| compound | theory | remark | result |
|---|---|---|---|
| the reaction SiH3F* → SiH2F* + H* on Mo(111) | rev-vdW-DF2 | this method missed its lab check; it probably has a faster way to split | activation barrier from the adsorbed reactant 0.03 eV; energy of the transition state relative to the gas-phase reactant -1.45 eV |
| H-transfer step from adsorbed CH₃NHCH₂ to the Ru(10-11) surface, CH₃NHCH₂* → CH₃NHCH* + H* | optB88-vdW//rev-vdW-DF2 | the same calculation in rev-vdW-DF2 missed its lab check | activation barrier from the adsorbed reactant 0.39 eV |